Calculated properties

[r2SCAN] BaSiS3 (C2/m): CBM effective mass = 0.74 mₑ
[PBEsol] CsAlSe3 (Cc) (remark: doubtful): CBM effective mass = 1.19 mₑ
[r2SCAN] PbSi5C6 (P-4m2) (remark: doubtful: two programs disagree under PBEsol): CBM effective mass = 0.33 mₑ
[PBEsol+D3(BJ)] AgNa2BiBr6 (R3): CBM effective mass = 0.76 mₑ
[LDA] Ag2GaBSeS3 (P1): CBM effective mass = 0.18 mₑ
[PBEsol] Li3AsO4 (I-42m): CBM effective mass = 0.58 mₑ
[PBEsol] Li2ZnSnTe4 (I-42m) (remark: doubtful): CBM effective mass = 0.21 mₑ
[TPSS] Ca4SrO5 (I4/m) (remark: doubtful): CBM effective mass = 0.55 mₑ
[LDA] CdZrGeO5 (C2/c): CBM effective mass = 0.43 mₑ
[PBEsol] MgCd3Se2S2 (Cmm2): CBM effective mass = 0.13 mₑ
[LDA] K2Li2MgZnTe4 (Cm): CBM effective mass = 0.16 mₑ
[r2SCAN] Ba2LaO3F (P4/nmm): CBM effective mass = 0.76 mₑ
[PBEsol] FrCsBr2Cl2 (P-1): CBM effective mass = 1.08 mₑ
[PBEsol] Ga2AlP2As (I-4m2) (remark: doubtful: two programs disagree under PBEsol): CBM effective mass = 0.36 mₑ
[r2SCAN] Na3ReO4 (I-42m): CBM effective mass = 2.77 mₑ
[PBEsol] PbSb2O6-type CaSb2O6: CBM effective mass = 0.39 mₑ
[r2SCAN] CuAgZnSiSTe3 (P1) (remark: doubtful): CBM effective mass = 0.13 mₑ
[LDA] CsIF6 (R-3): CBM effective mass = 2.29 mₑ
[PBEsol] Na2AcLuTe4 (P2/m) (remark: doubtful): CBM effective mass = 0.41 mₑ
[r2SCAN] RbCsAg3AuAs2 (Cm): CBM effective mass = 0.41 mₑ
[PBEsol] SnSiSe4 (I-4) (remark: doubtful): CBM effective mass = 0.24 mₑ
[LDA] BeHgGeSe4 (I-4): CBM effective mass = 0.10 mₑ
[r2SCAN] CsRb4AgO2Te (P4/mmm): CBM effective mass = 0.64 mₑ
[r2SCAN] NaLi2As (R3m): CBM effective mass = 0.18 mₑ